DFT results

The 60 Zn atoms in amorphous oxide of In and Zn in the atomic ratio 1:5 (pristine structure from quench run 5) was studied in LAK on r2SCAN geometries (remark: such values missed their lab check; a learned potential made the glass), where its mean absolute C_Q(⁶⁷Zn) (all sites) equals 19.3 MHz, its ⟨abs(C_Q)⟩ of ⁶⁷Zn over the 52 sites with 4 Zn–O bonds each equals 20.1 MHz and its ⟨abs(C_Q)⟩ of ⁶⁷Zn over the 8 sites with 5 Zn–O bonds each equals 13.7 MHz. amorphous In-Ga-Zn oxide (In:Ga:Zn = 2:3:1) (defect-free) was studied in LAK on r2SCAN geometries (remark: such values missed their lab check; a learned potential made the glass), where its mean size of the quadrupole coupling C_Q of ⁶⁷Zn, highest of 8 quenched samples equals 23.7 MHz, its 1σ scatter of the mean absolute C_Q = e²qQ/h of ⁶⁷Zn over 8 quenched samples equals 1.2 MHz, its gallium-71 mean absolute C_Q (average of 8 quenched samples) equals 16.0 MHz, its mean size of the quadrupole coupling C_Q of ⁷¹Ga, lowest of 8 quenched samples equals 13.6 MHz, its gallium-71 mean absolute C_Q (max of 8 quenched samples) equals 17.8 MHz and its 1σ spread in mean magnitude of C_Q for ⁷¹Ga between 8 independently quenched samples equals 1.4 MHz. Within LAK on r2SCAN geometries, the 14 Zn atoms in amorphous phase of In-Ga-Zn-O with 3:1:1 cation stoichiometry (pristine structure from quench run 5) (remark: such values missed their lab check; a learned potential made the glass) is found to have a mean absolute C_Q(⁶⁷Zn) (all sites) of 25.1 MHz and a ⟨abs(C_Q)⟩ of ⁶⁷Zn over the 12 sites with 4 Zn–O bonds each of 20.6 MHz. The 36 Zn atoms in amorphous phase of In-Ga-Zn-O with 2:1:3 cation stoichiometry (pristine structure from quench run 6) was studied in r2SCAN with semicore states (remark: such values missed their lab check; a learned potential made the glass), where its mean absolute C_Q(⁶⁷Zn) (all sites) equals 22.1 MHz, its ⟨abs(C_Q)⟩ of ⁶⁷Zn over the 26 sites with 4 Zn–O bonds each equals 22.9 MHz and its ⟨abs(C_Q)⟩ of ⁶⁷Zn over the 10 sites with 5 Zn–O bonds each equals 20.1 MHz.